{"compound": "SF4 adsorbed at the bare (100) face of cubic TaN, distorted", "system": "coverage 0.65 per nm², reacted: split into S (on Ta) and 4 × F (on Ta), 4 S-F bonds opened", "method": "rev-vdW-DF2", "remark": "the thin slab distorts; the surface is metastable, as it has a lower form", "shortest adsorbate–surface S–Ta distance [angstrom]": 2.16}